Simulation summary

LAK on r2SCAN geometries predicts that an In atom (bonded to 6 O at 2.09 to 2.25 Å) in non-crystalline InGaZnO<sub>4</sub> formed by cooling at 3 kelvin per picosecond (defect-free, quenched sample 1) (remark: such values missed their lab check, which had only other elements; a learned potential made the glass) has a quadrupole coupling C_Q of ¹¹⁵In of 190 MHz. rev-vdW-DF2 predicts that surface-bound AlH<sub>2</sub>(acac) on Mo(110) (acac: acetylacetonate) (remark: some starts fell apart, so it may be short-lived) has a longest C-O bond length within the adsorbate of 1.45 Å and a longest Al-H bond length within the adsorbate of 1.81 Å. HSE06 hybrid DFT predicts that the As–vacancy complex (As<sub>Si</sub>–V<sub>Si</sub>) in alpha-quartz O<sub>2</sub>Si (charge 0, spin 1/2, about C1 symmetry, nucleus: Si with 4 O at 1.60 to 1.62 Å, 3.6 Å from the atom with the most spin) (remark: the isotropic part lacks core polarization) has an isotropic ²⁹Si hyperfine coupling a of -0.17 MHz and an axial ²⁹Si hyperfine coupling b (A∥ = a + 2b) of -0.29 MHz. scalar-relativistic MP2 gives the neon–niobium neutral-atom pair in isolation (lowest electronic state found, relative to the separate atoms) (remark: not checked against measurements) an interaction energy (0.7 Å apart) of 268.0 eV, an interaction energy (0.8 Å apart) of 160.3 eV, an interaction energy (0.9 Å apart) of 101.4 eV, an interaction energy (1 Å apart) of 66.69 eV, an interaction energy (1.1 Å apart) of 44.47 eV and an interaction energy (1.2 Å apart) of 29.84 eV. LAK ΔSCF on r2SCAN geometries gives a Ga atom (neighbours O at 1.80, 1.83, 1.87 and 1.91 Å; nearest metal Ga at 3.07 Å) in a-InGaO (In:Ga = 1:1) (defect-free, quenched sample 1) (remark: not checked against measurements; a learned potential made the glass) a core-level Ga 2p binding-energy shift (relative to its element's mean in the defect-free film) of 0.29 eV. r2SCAN+rVV10//rev-vdW-DF2 gives solid Ga2(NEt2)2(tBu)2Cl2 (molecular crystal, space group P-1, 1 formula unit per primitive cell) (remark: the same calculation in rev-vdW-DF2 missed its lab check on differences between like compounds; melting and decomposition are ignored; a very soft mode may overstate the entropy and pressure) a log10 of the vapor pressure in Pa (25 °C) of -7.0, a log10 of the vapor pressure in Pa (150 °C) of 0.1, a log10 of the vapor pressure in Pa (200 °C) of 1.9, a log10 of the vapor pressure in Pa (250 °C) of 3.4 and a sublimation temperature at a vapor pressure of 1 Torr of 479 K. B2GP-PLYP-D3(BJ)//ωB97X-D3(BJ) predicts that gaseous Co(C2Me2)(CO)(NO) (name: (2-butyne)(carbonyl)(nitrosyl)cobalt) (remark: not checked against measurements) has a vertical ionization energy of 7.68 eV and an adiabatic ionization energy of 7.21 eV. r2SCAN meta-GGA gives Cl at the Σ3(111)[1-10] symmetric tilt CTB of fcc Cu (substituting for Cu, 6.02 solute atoms per nm²) (remark: the solute's site lies off the boundary plane; the solute changed the boundary's structure; the solute may have parted the grains) a shortest Cl-Cu distance of 2.28 Å, a Bader charge of the Cl solute of -0.60 e and an expansion normal to the boundary, relative to the clean one of 2.18 Å. r2SCAN+rVV10//rev-vdW-DF2 predicts that the step in which adsorbed (CH<sub>3</sub>)<sub>3</sub>CN and adsorbed O react to give adsorbed CH<sub>3</sub>C(CH<sub>2</sub>)(CH<sub>3</sub>)N and adsorbed OH on W(110) (remark: not checked against measurements) has a reaction energy (each species adsorbed separately) of 0.93 eV. ωB97M-V/SMD//B3LYP-D4 with no outer waters gives the aqueous equilibrium [TiF3(H2O)3] + F⁻ ⇌ [TiF4(H2O)2]⁻ + H2O (remark: this method missed its lab check; the method's mean absolute error on like measurements is 8.1 log units) a log10 of the binding constant at 25 °C of 14.1 and a standard Gibbs energy of reaction at 25 °C of -80.3 kJ/mol. r2SCAN+rVV10 predicts that SO<sub>2</sub>Cl<sub>2</sub> adsorbed on the hydroxylated (0001) surface of α-Al<sub>2</sub>O<sub>3</sub>, with 15.3 bridging OH groups per nm² (coverage 0.73 per nm², intact) has a deformation energy of the surface of 0.02 eV, a deformation energy of the adsorbate of 0.01 eV, an interaction energy of the deformed adsorbate and surface of -0.53 eV, a nonlocal dispersion term of the adsorption energy of -0.27 eV, a zero-point energy change on adsorption of 0.02 eV and a highest harmonic wavenumber of the adsorbate of 1426 cm-1. DFT-LDA predicts that Al<sub>0.75</sub>Sc<sub>0.25</sub>N (wurtzite), La content 16.7% of cation sites ((0001) film at +2% biaxial strain, one quasi-random Al28Sc12La8N48 cell, single domain) (remark: not checked against measurements) has an elastic constant C11 of 209 GPa, an elastic constant C12 of 125 GPa, an elastic constant C13 of 117 GPa, an elastic constant C33 of 165 GPa and an elastic constant C44 of 74 GPa. HSE06 ΔSCF on r2SCAN+rVV10 geometries gives a surface Si atom (bonded to 3 Si, and to Ru of the adsorbate; level with the adsorbate-free surface's top heavy atom) beside the adsorbed product of the step Si-H* + Ru(EtCp)(dmpd) → Si-Ru(EtCp)* + Hdmpd (dmpd = 2,4-dimethylpentadienyl) on (2×1)-reconstructed Si(100) surface with each dimer atom capped by one H (coverage 0.85 per nm²) (remark: its lab check passed, but had no case like this; the product may have lower forms) a core-level Si 2p3/2 binding energy (from the vacuum level of the adsorbate-free surface, calibrated to one measured line) of 103.39 eV and a core-level Si 2p3/2 binding-energy shift (relative to the substrate's own line) of -0.52 eV. RPBE//rev-vdW-DF2 predicts that the reaction H2* → 2 H* on Ir(111) precovered with 1.2 (MeCp) per nm² (1.61 nm² cell) (remark: a stray imaginary mode, so a lower structure may lie near; the saddle is mainly another motion than the bond's breaking; the clean surface's cell may differ in width; the clean surface's value is doubtful) has an energy of the transition state less that on the clean surface, both relative to the gas of 0.07 eV. r2SCAN+rVV10 gives the reaction N-H* + Ru(EtCp)2 → N-Ru(EtCp)* + EtCpH (Ru(EtCp)2 = bis(ethylcyclopentadienyl)ruthenium) at a full inhibitor layer of methanesulfonic acid (bound by MeSO3H + NH2* → CH3SO3* + NH3; 3.4 per nm²) on amorphous Si3N4 with 4.3 NH2 and 4.3 NH per nm² (1.16 nm² cell) (remark: not checked against measurements; its edge-sharing tetrahedra may be unusually reactive; one patch of a glass that a learned potential made; the slab has a lower form) a reaction energy (from the separated reactants to the adsorbed products) of 2.79 eV and a reaction energy (from the separated reactants to the separated products) of 3.14 eV. CCSD(T)//ωB97X-D3(BJ) gives the bimolecular gas-phase insertion step SiCl<sub>2</sub> + Al(CH<sub>3</sub>)<sub>2</sub>Cl → Al(SiCl<sub>2</sub>CH<sub>3</sub>)(CH<sub>3</sub>)Cl a reaction enthalpy at 298 K of -148.8 kJ/mol. HSE06-D3(BJ)//r2SCAN+rVV10 predicts that the etch reaction InF3(s) + 2 HCl(g) → InFCl2(g) + 2 HF(g) of solid InF<sub>3</sub> in R-3c (remark: only r2SCAN+rVV10 has a lab check's verdict) has an overall reaction energy per atom removed of 1.90 eV. DFT (PBEsol) predicts that TiO<sub>2</sub>:Hf (rutile, 3 Hf_Ti in 8 f.u.) (one quasi-random cell, stress-free, space group Imm2, the ideal rutile cell's axes a ≤ b, single domain at 0 K and fixed strain) (remark: the same calculation in r2SCAN+rVV10 missed its lab check; the cell is polar, so this may be a frozen ferroelectric's response; undoped rutile TiO2 comes out much too soft) has a mean static permittivity of 70.1, a static permittivity along a of 62.4, a static permittivity along b of 62.4 and a static permittivity along c of 85.4. r2SCAN meta-GGA predicts that L10 TiGa in P4/mmm (remark: not checked against measurements) has a share of the Fermi surface area (open sheets) of 99 %. r2SCAN with HSE06 band edges gives a substitutional K impurity at the Zr site (K<sub>Zr</sub>) in polar orthorhombic O<sub>2</sub>Zr (with the pure elements as reservoirs) (remark: not checked against measurements) a formation energy with Fermi level in mid gap of 8.36 eV and a most stable charge with Fermi level in mid gap of -3 e. r2SCAN+rVV10 gives a tetragonal BaTiO<sub>3</sub>(001) thin film (space group P4mm) with platinum (001) top and bottom electrodes shorted together (13 cation planes thick, ending in BaO, fcc Pt strained to fit the film, abrupt single-domain model) (remark: not checked against measurements) an out-of-plane polarization in the film's middle as a share of the bulk's of 114 %. rev-vdW-DF2 gives the reaction Zn(hfac)* → Zn* + hfac* on Ru(0001) (hfac: hexafluoroacetylacetonate) (remark: this method puts whole depositions too far uphill) a reaction energy (each species adsorbed separately) of -0.14 eV. PBEsol (partly with r2SCAN force constants) + T-matrix and Boltzmann transport predicts that B on Ge's site in zinc-blende GeSi in F-43m (ordered model, charge -1, no free-carrier scattering, 1e20 defects/cm³) (remark: the same calculation in r2SCAN missed its lab check on dopants that give free carriers; the real, disordered material conducts heat much less well) has a mean phonon-defect scattering rate from the force-constant change alone (0.5 THz) of 0.0016 ns⁻¹, a mean phonon-defect scattering rate from the force-constant change alone (1 THz) of 0.031 ns⁻¹, a mean phonon-defect scattering rate from the force-constant change alone (1.5 THz) of 0.23 ns⁻¹, a mean phonon-defect scattering rate from the force-constant change alone (2 THz) of 1.8 ns⁻¹, a mean phonon-defect scattering rate from the force-constant change alone (3 THz) of 46 ns⁻¹ and a mean phonon-defect scattering rate from the force-constant change alone (4 THz) of 53 ns⁻¹. ωB97M-V/SMD//B3LYP-D4 gives the intermediate in the aqueous cleavage of the Ga-O bond of Ga(OH)2(H2O)-OZn(OH)(H2O)2 (a cluster model of an oxide of In, Ga, Zn or Sn, such as IGZO or ITO) by HCl (3 further explicit waters, etchant at 1 mol/L, its parts already together, a path on which the metal first binds the new group; at this point: with the bond whole and a new group other than water on the metal) a Ga-O Wiberg bond order (bond to the leaving group) of 0.58, an intrinsic atomic orbital charge on the central Ga of 1.21 e, an intrinsic atomic orbital charge on the leaving O of -0.97 e and a Ga-Cl Wiberg bond order (new bond) of 0.83.